We ran PBEsol on monoclinic (P21/c) HfO2 (clamped to the polar phase's (111) plane at -1% biaxial strain, in its own lowest orientation) (remark: not checked against measurements; the monoclinic phase is strongly distorted) and found that its energy referenced to the polar Pca21 film is 20.7 meV per formula unit.